First-principles data

crystal & system & method & remark & transition level below conduction band (+1/-1) [eV] \\
\hline
O-site F dopant in a-InGaZnO$_4$ (3 K/ps quench) & O site, original bond lengths Ga–O 1.90 Å, Zn–O 1.92 and 2.01 Å, In–O 2.30 Å & HSE06 (relaxed in HSE06) & a learned potential made the glass; not checked against measurements; one site in one model; a lower form of another sort isn't counted & -1.12 \\